Simulation summary

Within GGA-PBEsol, titanium at the tantalum position ($\mathrm{Ti_{Ta}}$) in tetragonal TaMnPd$_{6}$ (P4/mmm) (1 of 4 replaced) is found to have a lattice constant a of 3.883 Å, a lattice constant c of 7.748 Å, a mean distance from the doped site to its 12 nearest neighbours of 2.731 Å and a change in volume per atom of -0.485 %.
Within GGA-PBEsol, orthorhombic Co$_{2}$RuPdCu$_{3}$ (Fmm2) is found to have a net moment of 0.34 μB per atom.